## freestanding Hf$_{0.5}$Zr$_{0.5}$O$_2$ membrane with (100) faces and 6 cation layers, derived from the centrosymmetric Pbcn polymorph, indexed on a 4.9 × 5.7 × 5.2 Å cell, Hf and Zr in alternate planes, with 1 H2O taken up on each face per 30 Å² cell
LDA on r²SCAN+rVV10 geometries results
remark: not checked against measurements
energy measured from the monoclinic (P21/c) bulk and a reservoir of free H$_2$O at 0 K: 458.9 meV per cation
bulk energy of the parent phase with respect to monoclinic P21/c bulk: 194.4 meV per cation

## a-InGaZnO$_4$ model prepared by cooling at 270 K/ps, Ga atom (with a share of the trapped electrons; neighbours O at 1.88, 1.88 and 1.93 Å; nearest metal In at 2.64 Å; 2.56 Å from the defect) at interstitial H (charge -1; as a hydroxyl; nearest metals Zn at 2.4 Å, Zn at 2.4 Å, In at 2.5 Å, Ga at 2.6 Å and In at 2.6 Å)
LAK ΔSCF on r²SCAN geometries results
remark: not checked against measurements; a learned potential made the glass; metals trap two of the electrons, and in HSE06 such forms are almost never as stable as charge +1; without the cell's charged background, about 0.2 eV higher per unit of positive charge
Ga 2p XPS binding energy shift vs. the mean over Ga atoms in the defect-free film: -0.40 eV

## gaseous WMe5⁺, singlet, cation of: pentamethyltungsten
PBE0-D3(BJ)//ωB97X-D3(BJ) results
singlet-to-triplet electronic energy change: 0.53 eV

## HF on unpassivated MgO(100), coverage 0.71 per nm², reacted: split into F (on Mg) and H (on O), 1 F-H bond opened
rev-vdW-DF2//r²SCAN+rVV10 results
remark: not checked against measurements
adsorption energy with surface reaction, referenced to the gas-phase molecule (exothermic negative): -0.98 eV

## amorphous Ga-Zn oxide (Ga:Zn = 1:5), Zn atom (neighbours O at 1.95, 1.96, 1.98 and 2.00 Å; nearest metal Zn at 2.75 Å; 4.33 Å from the defect) at an O vacancy (charge +1; the missing O was bonded to 1 Ga and 3 Zn; nearest metals Ga at 1.7 Å, Zn at 1.8 Å, Zn at 2.8 Å, Zn at 2.8 Å and Zn at 3.1 Å)
r²SCAN results
remark: a learned potential made the glass; this form is never the stable one in HSE06
s contribution to the local spin moment in the PAW sphere: 0.003 electrons
p spin population ρ$_p$ inside the atom's PAW sphere: 0.004 electrons
spin-up minus spin-down d occupation in the atom's PAW sphere: 0.003 electrons

## aniline adsorbed on AlN(0001), with NH2 on three in four of the top Al atoms and NH3 on the rest, coverage 1.00 per nm², intact
r²SCAN+rVV10 results
remark: the slab has an unscreened polarization field
adsorption-induced deformation energy of the surface: 0.03 eV
ΔE$_{def}$ of the adsorbate: 0.01 eV
adsorbate-surface interaction energy relative to the deformed fragments: -0.68 eV
nonlocal vdW term of the adsorption energy: -0.36 eV

## 5-cation-layer free-standing (111) slab of cubic P-43m ZrO$_2$, with 2 × (O replaced by NH) on each face per 45 Å² cell
r²SCAN+rVV10 results
remark: not checked against measurements; the film left that phase as it relaxed, and what it became depends on the search
ECoN in cation layer 1 from the surface (mean of both sides): 6.3
ECoN in cation layer 2 from the surface (mean of both sides): 7.1
ECoN in cation layer 3 from the surface (mean of both sides): 6.9

## amorphous phase of In-Ga-Zn-O with 2:1:1 cation stoichiometry, In atom (bonded to 5 O; 2.90 Å from the defect) at interstitial H (charge -1; as H on metal; nearest metals Ga at 1.5 Å, In at 2.3 Å, In at 2.9 Å, In at 3.1 Å and In at 3.3 Å)
r²SCAN results
remark: not checked against measurements; a learned potential made the glass; usually not the lowest form at this charge; includes a lasting rearrangement of the glass; without the cell's charged background, about 0.2 eV higher per unit of positive charge; with the core hole its sign may differ
In 1s BE shift (initial state only) vs. mean In BE of the defect-free film: -0.04 eV
ΔE$_B$(In 1s, initial state) with respect to the same site in the defect-free cell: 0.04 eV

## reaction Co(iPr-amd)* + O* → Co(CH3CH(CH2)NC(CH3)NCH(CH3)CH3)* + OH* on Co(0001), iPr-amd: N,N'-diisopropylacetamidinate
rev-vdW-DF2 results
remark: this method missed its lab check
activation barrier from reactants adsorbed at infinite separation: 1.52 eV

## aminated monoclinic HfO2(001), with 3.8 bridging NH2 and 3.8 bridging OH per nm², band of the bend of OH bonded to two Hf (the lower in wavenumber of 2 such; 4 modes per cell), 1.1 nm² cell
r²SCAN+rVV10 results
remark: such values missed their lab check in r2SCAN+rVV10
harmonic vibrational frequency (intensity-weighted average): 849 1/cm
harmonic band position after H → D exchange: 619 1/cm

## amorphous SiO2 with 4.1 OH per nm², reaction O-H* + HfI4 → O-HfI3* + HI at a full inhibitor layer of trimethoxy(propyl)silane (bound by Si(nPr)(OMe)3 + H* → SiC5H13O2* + CH4O; 2.8 per nm²), less one molecule per cell,, 1.45 nm² cell
r²SCAN+rVV10 results
remark: one patch of a glass that a learned potential made; the slab has a lower form
partial charge of the reacting O atom at the transition state from Bader analysis: -1.46 e
partial charge of the reacting H atom at the transition state from Bader analysis: 0.31 e
partial charge of the reacting Hf atom at the transition state from Bader analysis: 2.29 e
partial charge of the reacting I atom at the transition state from Bader analysis: -0.33 e

## Si(110) with adsorbed H covering the rest of the surface, band of the scissor of SbH2 bonded to Si (one mode per cell) at the reacting site after the step SbH3(g) → SbH2* + H* (at two bonded surface atoms (bare Si and bare Si)), 1.3 nm² cell
rev-vdW-DF2 results
remark: the product may have lower forms
harmonic frequency ω: 779 1/cm

## pair of neutral O and Kr atoms in vacuum, lowest electronic state found
scalar-relativistic r²SCAN results
energy difference ΔE between the second-lowest and lowest electronic configurations found at a separation of 2.6 Å: 0.38 eV
energy difference ΔE between the second-lowest and lowest electronic configurations found at a separation of 2.8 Å: 0.21 eV

## reaction MoH2Cp2* → MoH2(Cp)* + (Cp)* on Mo(110) precovered with 11.4 O per nm², 1.75 nm² cell
r²SCAN+rVV10//rev-vdW-DF2 results
remark: the same calculation in rev-vdW-DF2 missed its lab check on clean surfaces' barriers; the layer has a lower arrangement that the search missed; the barrier may be far too high, as the path may not begin at the reactant's lowest pose
reaction barrier measured from the adsorbed reactant: 2.05 eV
saddle-point energy with respect to the gaseous reactant: -0.34 eV

## Si(001)-2x1:H, reaction H* + H* → H2(g) (recombinative desorption) at the two atoms of one dimer (Ge-H and Ge-H), 2.36 nm² cell
rev-vdW-DF2//r²SCAN+rVV10 results
remark: not checked against measurements
reaction energy ΔE$_r$ to the isolated products: 1.17 eV
reaction energy ΔE before by-product desorption, products adsorbed: 1.10 eV
product desorption energy: 0.07 eV

## I transfer from adsorbed SiFI to the Ni/Si-terminated NiSi(010) surface (unit cell with b < a < c) to give SiF* and I*
harmonic transition-state theory on rev-vdW-DF2 results
remark: this method missed its lab check on barriers
decadic logarithm of the forward rate coefficient in s⁻¹ at 200 °C: 10.5
decadic logarithm of the forward rate coefficient in s⁻¹ at 300 °C: 11.0
decadic logarithm of the forward rate coefficient in s⁻¹ at 400 °C: 11.2
300 °C reverse rate constant per site at unit coverages, log10(k/s⁻¹): 7.6

## bare GaN(10-10), reaction Si (adatom) + Ga (top layer) → Si (top layer) + Ga (adatom) (an adatom's exchange into the top layer), 1.32 nm² cell
r²SCAN+rVV10 results
QTAIM (Bader) charge of the reacting Si atom at the transition state: 1.31 e
QTAIM (Bader) charge of the reacting Ga atom at the transition state: 0.80 e

## reaction Fe(CO)$_3$(NH$_3$)(g) + e⁻ → Fe(CO)$_3$⁻(g) + NH$_3$(g)
r²SCAN-D4//ωB97X-D3(BJ) results
remark: not checked against measurements; a ground state's spin is unsure
thermochemical threshold at 0 K: -0.58 eV

## copper dialuminide (I4/mcm), isolated [001] nanowire with a diameter of 0.96 nm, made, 24 atoms per repeat, as Al16Cu8, 300 K, current along the wire, by projection on atomic spheres
r²SCAN results
remark: partly reconstructed from the ideal cut; very sensitive to the Fermi level
G$_{undercoordinated}$/G$_{total}$ (ballistic): 77.0 %

## PO adsorbed on the Si-terminated NbSi$_2$(10-12) surface
rev-vdW-DF2 results
remark: this method missed its lab check; some starts fell apart, so it may be short-lived
reaction energy to form it from the gases H$_2$O, PH$_3$ and H$_2$: -1.34 eV

## bixbyite indium sesquioxide, point defect Ti$_\text{In}$, C2-symmetric In site, charge +1, no free-carrier scattering, 1e20 defects/cm³
r²SCAN + T-matrix and Boltzmann transport results
remark: this method missed its lab check on dopants that give free carriers; the defect's scattering is probably a little low
phonon thermal conductivity degradation (T = 300 K): 5.9 %
defect-induced thermal resistivity at 300 K: 4.7 m K/kW

## gas-phase dissociative ionization e⁻ + SiH3Me → SiH3 + CH3⁺ + 2 e⁻
ωB97M-V//ωB97X-D3(BJ) results
remark: not checked against measurements
thermochemical threshold at 0 K: 13.55 eV

## gas-phase ion-pair formation e⁻ + BiMe → Bi⁺ + CH3⁻ + e⁻
CCSD(T)//ωB97X-D3(BJ) results
remark: not checked against measurements; an atom's spin-orbit lowering may be too small
thermochemical threshold at 0 K: 8.91 eV

## Ti replacing Al at the Σ9 (221) symmetric tilt boundary about [1-10] in CsCl-type NiAl, most stable site, one solute atom per 0.74 nm²
r²SCAN results
shortest Ti-Ni distance from the solute: 2.45 Å
shortest Ti-Al distance from the solute: 2.70 Å
Q$_{Bader}$(Ti solute): 1.36 e
Voronoi volume V$_V$ of solute Ti: 13.3 Å³

## aqueous Si-O scission with F⁻ as the etching species (SiF$_3$-OSi(OSiH$_3$)$_3$ cluster for SiO$_2$), 3 further explicit waters, etchant at 1 mol/L, a second alternative to the lowest path found, associative path
r²SCAN-D4/SMD//B3LYP-D4 results
remark: this method missed its lab check; rough, as a constrained structure stands in for a saddle
maximum Gibbs energy rise from the reactants or any minimum to a later transition state at 25 °C: 38.2 kJ mol⁻¹

## InF$_2$(CO) + F channel of gas-phase InF$_3$(CO) dissociation
r²SCAN-D4//ωB97X-D3(BJ) results
remark: not checked against measurements
D_0: 4.53 eV

## an O dangling bond (backed by one Si) with added H near the interface of SiO2 on Si(110), 5.8 Å into the amorphous SiO2 from interface 1
HISS results
remark: one site in one model; a lower structure may be missing; the same calculation in HSE06 missed its lab check
E$_b$(H) at constant q = 0 (vs. free H atom, E$_b$ > 0 means bound): 5.50 eV
energy gained on binding a free hydrogen atom when the Fermi level lies at the valence band maximum of silicon: 5.36 eV
H binding energy with respect to the isolated atom, Fermi energy at the centre of the Si band gap (positive if binding is favourable): 4.66 eV
E$_{bind}$ (isolated H atom reference, E$_F$ = E$_{CBM}$(Si), > 0 if bound): 3.95 eV

## loss of one Br atom from adsorbed Al(C$_2$H$_5$)Br$_2$ to the Al/Sc-terminated Al$_3$Sc(111) surface, leaving Al(C$_2$H$_5$)Br* and Br*
RPBE//rev-vdW-DF2 results
reaction barrier measured from the adsorbed reactant: 0.10 eV
saddle-point energy with respect to the gaseous reactant: -0.80 eV

## gaseous GaMe3(thf), thf: tetrahydrofuran
PBE0-D3(BJ) results
permanent dipole moment: 4.22 D
HOMO energy level: -6.74 eV
computed HOMO-LUMO energy gap: 6.36 eV
zero point energy: 593.5 kJ mol⁻¹
entropy at 298 K and standard pressure: 496 J/(mol K)
harmonic frequency of the strongest IR band: 736 1/cm

## a free-standing (100) film of 6 cation layers cut from rutile (P42/mnm) TiO2, 2×2 cell, with 8 H2O taken up on each face per 54 Å² cell
r²SCAN on r²SCAN+rVV10 geometries results
remark: the same calculation in r2SCAN+rVV10 missed its lab check
surface energy σ (mean of both faces, relative to the crystal and free H2O at 0 K): -0.99 J m⁻²
ΔE$_{ads}$ per H$_2$O vs. the bare slab (exothermic if negative): -0.806 eV

## BuSH adsorbed on bare Rh(111), coverage 1.01 per nm², intact
r²SCAN+rVV10 results
remark: at best metastable, as a reacted form is lower in r2SCAN+rVV10
net QTAIM charge of the adsorbate: 0.11 e
ΔΦ$_{ads}$: -1.33 eV

## gas-phase oxidative addition of SiH$_2$Cl$_2$ to Rh(acac) to form RhH(SiHCl$_2$)(acac), acac: acetylacetonate
collision theory for hard spheres 5 Å across results
remark: not checked against measurements; no saddle was found, and the real rate may be far lower; needs a change of spin, so may be far slower; may be far slower at low pressure
log10 of the upper limit to the high-pressure rate constant (cm³ molecule⁻¹ s⁻¹) for the triplet pathway at 100 °C: -9.6
log10 of the upper limit to the high-pressure rate constant (cm³ molecule⁻¹ s⁻¹) for the triplet pathway at 200 °C: -9.5
log10 of the upper limit to the high-pressure rate constant (cm³ molecule⁻¹ s⁻¹) for the triplet pathway at 300 °C: -9.5
log10 of the upper limit to the high-pressure rate constant (cm³ molecule⁻¹ s⁻¹) for the triplet pathway at 400 °C: -9.4